At the r²SCAN with semicore states level, a Ga atom (bonded to 4 O at 1.81 to 1.89 Å) (the 3rd highest in coupling of 4 such) in amorphous InGaZnO4 with a low mass density of 4.75 g cm⁻³ (melt-quench model no. 8, without defects) (remark: such values missed their lab check; a learned potential made the glass; the sign means little, as η is near 1) shows a ⁷¹Ga quadrupolar coupling constant C_Q of -10.1 MHz.